DFT (r2SCAN) gives tetragonal HfPdAuAl (space group P42/mmc) (no spin) a formation energy of -0.7 eV per atom.
r2SCAN+U gives rhombohedral Mg2MnVO4 (space group R-3m) a formation energy of -2.5 eV per atom.
DFT (r2SCAN) predicts that tetragonal Ta2Au2Ge (space group P4/mbm) has a formation energy of 0.3 eV per atom.
r2SCAN+rVV10 predicts that Er(OH)Se (space group Pnma) has a formation energy of -2.2 eV per atom.
DFT (r2SCAN) predicts that monoclinic Li3Mg2Hf2O6N (space group C2/m) has a formation energy of -2.8 eV per atom.
r2SCAN+U predicts that Cu4MnTiO6 (space group Cm) has a formation energy of -1.6 eV per atom.
DFT (r2SCAN) gives monoclinic Sr3LaWN5 (space group C2/c) a formation energy of -1.2 eV per atom.
r2SCAN+rVV10 gives LiGaO2 (space group I-42d) a formation energy of -2.2 eV per atom.
r2SCAN+U predicts that VOF (space group P2/m) has a formation energy of -2.8 eV per atom.
r2SCAN+rVV10 gives HgZnSn2Sb4 (space group I-4) a formation energy of 0.0 eV per atom.
DFT (r2SCAN) predicts that orthorhombic Co5Pd3 (space group Cmmm) has a formation energy of 0.1 eV per atom.
r2SCAN+rVV10 predicts that MgB2C2 (space group Pnnm) has a formation energy of -0.2 eV per atom.
DFT (r2SCAN) predicts that Zn9Ti3V4N16 (space group P-4) has a formation energy of -0.8 eV per atom.
DFT (r2SCAN) predicts that monoclinic ZrMo2O5 (space group C2) has a formation energy of -2.4 eV per atom.
r2SCAN+rVV10 predicts that tetragonal LaMn2 (space group P4/nmm) has a formation energy of 0.1 eV per atom.
DFT (r2SCAN) predicts that beta-Ta3Ge has a formation energy of -0.3 eV per atom.